DFT results

r2SCAN+rVV10 predicts that RuBrCl3 (C2/m) has a b-axis hole mass mh,b of 0.75 m0, a mh* (3° from c) of 8.1 m0 and an effective hole mass along a direction tilted 3° from the normal to the b–c plane of 19 m0.

r2SCAN meta-GGA predicts that CaScAl2 (P4/mmm) has an unscreened free-electron (Drude) plasma energy of 4.24 eV, a smallest principal value of unscreened ħω_p of 3.95 eV, a first (lowest) plasmon energy of 13.19 eV, a solar-weighted absorptance of an optically thick sample of 44 %, a T_lum (film thickness 10 nm) of 19 % and a spectral width of the indefinite-permittivity range of 0.00 eV.

r2SCAN+rVV10 predicts that Y4PdTeSe2 (P2/m) has a main component Vzz of the EFG tensor at Te of 3.78 ×10²¹ V/m² and a ηQ(Te) of 0.07.

r2SCAN meta-GGA gives YMnSi2 (Cmcm) a density of states at the Fermi energy of 0.27 per eV per atom.

r2SCAN meta-GGA predicts that Ni2RuAl3 (P4/mmm) has an ε2 at 0.5 eV excluding the intraband (Drude) term of 46, an ε2 at 0.75 eV excluding the intraband (Drude) term of 31, an ε2 at 1 eV excluding the intraband (Drude) term of 26, an ε2 at 1.25 eV excluding the intraband (Drude) term of 20, an ε2 at 1.5 eV excluding the intraband (Drude) term of 17 and an ε2 at 2 eV excluding the intraband (Drude) term of 13.

r2SCAN meta-GGA predicts that Ca5SnSe6 (C2/m) has a r²SCAN bandgap excluding SOC of 2.14 eV.

HSE06 hybrid DFT gives Sn2P3O10 (P2_1/m) a calculated electronic band gap of 0.00 eV.

r2SCAN+U predicts that CaYCr2O8 (F222) has a V/N of 13.3 Å³/atom.

r2SCAN+rVV10 gives RbAgNbBr6 (P-31c) a formation energy from the elements of -1.08 eV/atom.

r2SCAN meta-GGA predicts that Ti3RhAl2N (Fd-3m) has a 400–700 nm absorption cross section per volume of a sphere in water in the small-particle limit of 18 μm²/μm³ and a 700–1350 nm absorption cross section per volume of a sphere in water in the small-particle limit of 5.2 μm²/μm³.

r2SCAN meta-GGA gives K3Pd2O4 (Cmcm) a Js of 0.073 T and a spin polarisation at the Fermi level of -100 %.

r2SCAN+rVV10 shifted to the HSE06 gap predicts that AgBiTe2 (Pnma) has a calculated excess of the optical onset over the energy gap of 0.39 eV, a photon energy hν at the 10 per micron onset of direct absorption of 1.66 eV, an absorption coefficient at 589 nm from direct transitions of 37 per μm and an ideal PCE at 0.5 μm absorber thickness (direct transitions only) of 22.1 %.